Calculated properties

DFT (PBEsol) run on NiCoSi in #62 finished: bulk elastic modulus = 237 GPa
r2SCAN meta-GGA run on RuMnLuSi2 in #119 finished: bulk elastic modulus = 151 GPa
r2SCAN meta-GGA run on Ru6YAs4 in #187, neutral interstitial Y, 33-atom cell finished: maximum host-atom displacement = 1.221 angstrom
HSE06 hybrid DFT run on CuPt4La2Si3 in #21 finished: N(E) within ~0.4 eV of EF = 0.386 states/eV per atom
MACE-MPA-0 (machine-learned potential) run on AlIrCeH2 in #194, neutral Ce-on-Al antisite, 30-atom cell, from the pure elements finished: energy of formation = 1.93 eV
DFT (PBEsol) run on Al6Fe in #63, Co at the Al position (site 3 of 3), 1 in 24 finished: substitution energy E_sub = 0.08 eV
HSE06 hybrid DFT run on Zn2CdMg3Se6 in #8, neutral F interstitial, 36-atom cell finished: theoretical width of the largest electronic gap close to EF = 2.542 eV, theoretical energy gap between occupied and unoccupied states = 0.000 eV
HISS run on SrHOCl in P63mc, (11-20) surface, 4.1 Å film finished: theoretical energy gap = 6.46 eV
HSE06 hybrid DFT run on Ti2HfC3 in #139, (100) face, 9.4 Å film finished: N(E) within ~0.2 eV of EF = 0.232 states/eV per atom
HSE06 hybrid DFT run on YFrS2 in #166 finished: C44 = 23.55 GPa, Poisson's ratio from the Hill-averaged bulk and shear moduli = 0.248, speed of sound (longitudinal, polycrystalline) = 3.879 km s⁻¹, polycrystalline transverse sound velocity = 2.246 km s⁻¹, Debye temperature (elastic) = 239.4 K
DFT (PBEsol) run on WTa6C7 in #12, neutral vacant C site (site 3 of 4), 56-atom cell, from the pure elements (remark: doubtful) finished: energy of formation = 0.23 eV
HSE06 hybrid DFT run on Pd3RuSc4 in #123, (110) face, 9.1 Å film (remark: doubtful) finished: N(E) within ~0.2 eV of EF = 0.419 states/eV per atom
PBEsol+DMFT run on PtCo2Fe in #99 finished: maximum long-time d-shell magnetic moment in the paramagnetic phase = 2.251 Bohr magnetons, largest instantaneous d-shell magnetic moment = 2.629 Bohr magnetons
PET-OMat-S (machine-learned potential) run on ordered Cs2As0.5P2.5 in #8 finished: Debye temperature (elastic) = 147.5 K
HSE06+D3 run on ordered Hf0.8Zr0.2Se2 in #12 finished: theoretical smallest direct gap = 1.560 eV
HISS+SOC run on TiZr2O6 in #136, (100) face, 9.5 Å film finished: theoretical energy gap = 5.49 eV
MACE-MPA-0 (machine-learned potential) run on PtRh4Ta5 in #123, (101) face, 8.4 Å film finished: surface energy per unit area = 2.45 J/m^2
DFT (PBEsol) run on CoAs2O6 in #162 (remark: not the ground state) finished: volume = 9.8 Å³/atom
r2SCAN meta-GGA run on CdKRbO2 in #107, (100) face, 8.0 Å film finished: VBM depth below vacuum = 2.94 eV
r2SCAN meta-GGA run on Zr3SiO in #63, (100) face, 7.0 Å film finished: N(E) within ~0.2 eV of EF = 0.657 states/eV per atom
DFT (PBEsol) run on AlW3O8 in #2, S at the O position (site 2 of 8), 1 in 32 finished: substitution energy E_sub = 3.93 eV
TASK run on wurtzite cadmium sulphide in #186, Lu at the Cd position, 1 in 18 finished: theoretical width of the largest electronic gap close to EF = 2.775 eV, theoretical energy gap between occupied and unoccupied states = 0.000 eV; vs experiment: undoped CdS (wurtzite, P63mc): band gap 2.42 eV (at Γ)
N12 run on Nb2Ba3S7 in #139, Ta at the Nb position, 1 in 4 finished: N(E) within ~0.4 eV of EF = 0.264 states/eV per atom
vdW-DF-cx run on NbGe2 (niobium digermanide) in #153, Au at the Ge position, 1 in 18 (remark: doubtful: it includes the strain energy of another functional's geometry) finished: substitution energy E_sub = 0.84 eV